We ran one-shot HSE06 on r²SCAN+rVV10 orbitals and geometries on an unsupported (010) nanosheet comprising 6 cationic layers of m-Hf₀.₅Zr₀.₅O₂ (P21/c) (alternate-plane Hf/Zr ordering, ε_biaxial = +1.5%, bare surfaces) (remark: this method missed its lab check; the k-mesh can miss a band edge) and found that its ionisation energy (from the bulk band edge, mean of both faces) is 8.84 eV.
We ran HSE06 on r²SCAN+rVV10 geometries on a free-standing (011) film of 8 cation layers cut from monoclinic (P21/c) HfO2 (with 1 × (O replaced by NH) on each face per 37 Å² cell) (remark: this method missed its lab check; sensitive to the arrangement of H; the k-mesh can miss a band edge) and found that its ionisation energy (from the bulk band edge, mean of both faces) is 7.05 eV.
When an isolated slab with 6 metal-atom layers built from bulk antipolar Pbca ZrO₂ in the (100) orientation (indexed with a = 10.1 Å, b = 5.3 Å, c = 5.1 Å, slab cell relaxed in plane, per-area values normalized to the as-cut area, no adsorbates) is calculated with one-shot HSE06 on r²SCAN+rVV10 orbitals and geometries (remark: this method missed its lab check; the k-mesh can miss a band edge), the ionisation energy (from the bulk band edge, mean of both faces) is 8.62 eV.